Within HSE06, tetragonal LaNiSb2 (#129) (+1% (110) biaxial strain) is found to have a computed VBM–CBM gap of 0.00 eV.

rhombohedral Ga4BAs5 (#160) (+1% [11-20] uniaxial strain, lateral dimensions fixed) was studied in AM05 (remark: doubtful: the gap is so narrow that the bands may be crossed or inverted), where its computed VBM–CBM gap equals 0.06 eV.

Si2SeS3 (P-3m1) was studied in rVV10, where its computed VBM–CBM gap equals 0.92 eV.

Within HSE06, Cs3ZnF6 (P-1) is found to have a computed VBM–CBM gap of 0.00 eV.

Within HSE06, Ir2SbAsSe2 (P21) (-2.25% uniaxial strain along [001]) is found to have a computed VBM–CBM gap of 1.74 eV.

Within HISS, monoclinic MgCd2HgTe4 (#6) is found to have a computed VBM–CBM gap of 1.58 eV.

Within OFR2, tetragonal HfTiMnAu (#99) (constrained to the HfTiMnNi lattice) is found to have a computed VBM–CBM gap of 0.00 eV.

Within vdW-DF-cx, orthorhombic WTiSi2 (#44) is found to have a computed VBM–CBM gap of 0.00 eV.